crystal; symmetry; method; result
CaIrO₆Sc; P3̄1c, No. 163; DFT (r2SCAN); "PDOS(EF) of calcium 3d orbitals per eV per atom of Ca 0.037; PDOS(EF) of scandium 3d orbitals per eV per atom of Sc 0.054; PDOS(EF) of iridium 5d orbitals per eV per atom of Ir 1.34; PDOS(EF) of oxygen 2p orbitals per eV per atom of O 0.42"
CuNi₂; I4/mmm, No. 139; DFT (r2SCAN); "PDOS(EF) of nickel 3d orbitals per eV per atom of Ni 0.81; PDOS(EF) of copper 3d orbitals per eV per atom of Cu 0.15"
Fr₃H₆Mn; Fm3̄m, No. 225; DFT (r2SCAN); "PDOS(EF) of manganese 3d orbitals per eV per atom of Mn 0.60; PDOS(EF) of hydrogen 1s orbitals per eV per atom of H 0.17"
AlPd₅Ti₆; Immm, No. 71; DFT (r2SCAN); "PDOS(EF) of titanium 3d orbitals per eV per atom of Ti 1.07; PDOS(EF) of palladium 4d orbitals per eV per atom of Pd 0.25; PDOS(EF) of aluminum 3p orbitals per eV per atom of Al 0.22"
Co₂Ga₃Rh; P4/mmm, No. 123; DFT (r2SCAN); "PDOS(EF) of cobalt 3d orbitals per eV per atom of Co 0.39; PDOS(EF) of rhodium 4d orbitals per eV per atom of Rh 0.20; PDOS(EF) of gallium 4s orbitals per eV per atom of Ga 0.013; PDOS(EF) of gallium 4p orbitals per eV per atom of Ga 0.10"
AgAs₂La₂O₂Pd; P4̄m2, No. 115; DFT (r2SCAN); PDOS(EF) of oxygen 2p orbitals per eV per atom of O 0.061
Cr₂IrMnO₈; Cmmm, No. 65; r2SCAN+U; "PDOS(EF) of manganese 3d orbitals per eV per atom of Mn 0.064; PDOS(EF) of chromium 3d orbitals per eV per atom of Cr 0.50; PDOS(EF) of iridium 5d orbitals per eV per atom of Ir 0.33; PDOS(EF) of oxygen 2p orbitals per eV per atom of O 0.19"
Ac₂Mg₆Si₃; P6̄2m, No. 189; DFT (r2SCAN); "PDOS(EF) of actinium 6d orbitals per eV per atom of Ac 0.22; PDOS(EF) of actinium 5f orbitals per eV per atom of Ac 0.026; PDOS(EF) of silicon 3p orbitals per eV per atom of Si 0.060"
ZrTiAs2; P63mc; DFT (r2SCAN); "PDOS(EF) of zirconium 4d orbitals per eV per atom of Zr 0.53; PDOS(EF) of titanium 3d orbitals per eV per atom of Ti 0.95; PDOS(EF) of arsenic 4s orbitals per eV per atom of As 0.003; PDOS(EF) of arsenic 4p orbitals per eV per atom of As 0.042"
CSb₆Ti₁₀; P3̄1m, No. 162; DFT (r2SCAN); "PDOS(EF) of titanium 3d orbitals per eV per atom of Ti 0.85; PDOS(EF) of carbon 2p orbitals per eV per atom of C 0.021; PDOS(EF) of antimony 5s orbitals per eV per atom of Sb 0.004; PDOS(EF) of antimony 5p orbitals per eV per atom of Sb 0.048"
CuInPoSe; I2₁2₁2₁, No. 24; r2SCAN+rVV10; "PDOS(EF) of copper 3d orbitals per eV per atom of Cu 0.005; PDOS(EF) of indium 5s orbitals per eV per atom of In 0.00; PDOS(EF) of indium 5p orbitals per eV per atom of In 0.00; PDOS(EF) of polonium 6p orbitals per eV per atom of Po 0.007; PDOS(EF) of selenium 4p orbitals per eV per atom of Se 0.004"
BaSr2Ga2Ge2; Immm; DFT (r2SCAN); "PDOS(EF) of barium 5d orbitals per eV per atom of Ba 0.51; PDOS(EF) of strontium 4d orbitals per eV per atom of Sr 0.27; PDOS(EF) of gallium 4s orbitals per eV per atom of Ga 0.033; PDOS(EF) of gallium 4p orbitals per eV per atom of Ga 0.20; PDOS(EF) of germanium 4s orbitals per eV per atom of Ge 0.002; PDOS(EF) of germanium 4p orbitals per eV per atom of Ge 0.15"
MgAgAu2; Pmmn; DFT (r2SCAN); "PDOS(EF) of silver 4d orbitals per eV per atom of Ag 0.034; PDOS(EF) of gold 5d orbitals per eV per atom of Au 0.056"
AgAu₃; Cmmm, No. 65; DFT (r2SCAN); "PDOS(EF) of silver 4d orbitals per eV per atom of Ag 0.037; PDOS(EF) of gold 5d orbitals per eV per atom of Au 0.087"
BaSn₆Te₈; P3̄, No. 147; r2SCAN+rVV10; "PDOS(EF) of barium 5d orbitals per eV per atom of Ba 0.31; PDOS(EF) of tin 5s orbitals per eV per atom of Sn 0.27; PDOS(EF) of tin 5p orbitals per eV per atom of Sn 0.095; PDOS(EF) of tellurium 5s orbitals per eV per atom of Te 0.014; PDOS(EF) of tellurium 5p orbitals per eV per atom of Te 0.53"
La₂Sb₅; P2₁/m, No. 11; r2SCAN+rVV10; "PDOS(EF) of lanthanum 5d orbitals per eV per atom of La 0.021; PDOS(EF) of lanthanum 4f orbitals per eV per atom of La 0.006; PDOS(EF) of antimony 5s orbitals per eV per atom of Sb 0.004; PDOS(EF) of antimony 5p orbitals per eV per atom of Sb 0.026"
Al₄Cu₂LaNi; R3̄m, No. 166; DFT (r2SCAN); "PDOS(EF) of lanthanum 5d orbitals per eV per atom of La 0.73; PDOS(EF) of lanthanum 4f orbitals per eV per atom of La 0.085; PDOS(EF) of nickel 3d orbitals per eV per atom of Ni 0.38; PDOS(EF) of copper 3d orbitals per eV per atom of Cu 0.076; PDOS(EF) of aluminum 3p orbitals per eV per atom of Al 0.30"
Ca3Cu6P5; Pmmn; DFT (r2SCAN); "PDOS(EF) of calcium 3d orbitals per eV per atom of Ca 0.14; PDOS(EF) of copper 3d orbitals per eV per atom of Cu 0.17; PDOS(EF) of phosphorus 3p orbitals per eV per atom of P 0.45"
Gd3ZnO; Pm-3m; DFT (r2SCAN); "PDOS(EF) of gadolinium 5d orbitals per eV per atom of Gd 0.67; PDOS(EF) of gadolinium 4f orbitals per eV per atom of Gd 0.036; PDOS(EF) of zinc 3d orbitals per eV per atom of Zn 0.012; PDOS(EF) of oxygen 2p orbitals per eV per atom of O 0.029"
AlAu₃Y₂; Fmmm, No. 69; DFT (r2SCAN); "PDOS(EF) of yttrium 4d orbitals per eV per atom of Y 0.92; PDOS(EF) of gold 5d orbitals per eV per atom of Au 0.081; PDOS(EF) of aluminum 3p orbitals per eV per atom of Al 0.74"
AuCTaTi₂; P4/mmm, No. 123; DFT (r2SCAN); "PDOS(EF) of titanium 3d orbitals per eV per atom of Ti 1.28; PDOS(EF) of tantalum 5d orbitals per eV per atom of Ta 1.05; PDOS(EF) of gold 5d orbitals per eV per atom of Au 0.16; PDOS(EF) of carbon 2p orbitals per eV per atom of C 0.051"
Ca₃Ga₃Ge₂Pt; P6̄2m, No. 189; DFT (r2SCAN); "PDOS(EF) of calcium 3d orbitals per eV per atom of Ca 0.18; PDOS(EF) of platinum 5d orbitals per eV per atom of Pt 0.093; PDOS(EF) of gallium 4s orbitals per eV per atom of Ga 0.046; PDOS(EF) of gallium 4p orbitals per eV per atom of Ga 0.25; PDOS(EF) of germanium 4s orbitals per eV per atom of Ge 0.007; PDOS(EF) of germanium 4p orbitals per eV per atom of Ge 0.32"
Sc4PdAu2Zn; R-3m; DFT (r2SCAN); "PDOS(EF) of scandium 3d orbitals per eV per atom of Sc 0.77; PDOS(EF) of palladium 4d orbitals per eV per atom of Pd 0.15; PDOS(EF) of gold 5d orbitals per eV per atom of Au 0.087; PDOS(EF) of zinc 3d orbitals per eV per atom of Zn 0.013"
Co₂NiPt₉; P4/mmm, No. 123; DFT (r2SCAN); "PDOS(EF) of cobalt 3d orbitals per eV per atom of Co 0.61; PDOS(EF) of nickel 3d orbitals per eV per atom of Ni 2.06; PDOS(EF) of platinum 5d orbitals per eV per atom of Pt 0.90"